Ru(0001), with a quarter layer of O in hcp hollows (2×2), surface Ru atom (bonded to O and 9 Ru, and to C of the adsorbate; 1.1 Å below the adsorbate-free surface's top heavy atom; one of 2 alike) beside intact adsorbed CF2, coverage 0.99 per nm² by r²SCAN on r²SCAN+rVV10 geometries (remark: at best metastable, as a reacted form is lower) → ground-state Bader charge of Ru 0.32 e, q$_{Bader}$(Ru) with the core hole (hole charge included) -0.01 e